Calculated properties

Within HSE06, YBiO<sub>4</sub> (space group P2/c) is found to have a calculated energy band gap of 2.16 eV.
Within r²SCAN, BePO<sub>3</sub>F (space group P3m1) is found to have a mass density of 1.76 g/cm3, an energy above the convex hull of competing phases of 14 meV atom⁻¹ and a cohesive energy per atom of 5.50 eV per atom.
Cu(OH)F (space group P2<sub>1</sub>2<sub>1</sub>2<sub>1</sub>) was studied in r2SCAN+rVV10, where its spin polarisation of the current along its most favourable direction equals 0.0 %, its max. AM spin splitting equals 0.00 eV, its avg. altermagnetic splitting ΔE<sub>avg</sub> equals 0.000 eV and its energy of the lowest non-altermagnetic order relative to the lowest altermagnetic order equals -1.3 meV per magnetic atom.
Within r2SCAN+rVV10, CuZr2NbSe6 (space group R-3) is found to have an average volume per atom of 21.7 Å3/atom.
Within PBE, LuPd<sub>2</sub>Ga (space group Fm-3m) is found to have an average volume per atom of 17.6 Å3/atom.
Na2Mn3F12 (space group R3) was studied in r2SCAN+U (remark: the magnetic order is undecided), where its net magnetization equals 0.29 μB/atom.
Within r2SCAN+rVV10, CsYMnSe3 (space group Cmcm) is found to have a mass density of 4.71 g/cm3, an energy above the convex hull of competing phases of -8 meV atom⁻¹ and a cohesive energy per atom of 4.48 eV per atom.
Re<sub>4</sub>Os<sub>5</sub>Pd (space group Cm) (NM calculation) was studied in r²SCAN, where its enthalpy of formation equals -0.03 eV per atom.